Computed values

- PtAsSe in P213: r2SCAN meta-GGA dip position in the reflection spectrum 720 nm, reflectivity at the dip wavelength 32 %
- Y5AgZn4 in P4/mmm: r2SCAN meta-GGA dip position in the reflection spectrum 400 nm, reflectivity at the dip wavelength 43 %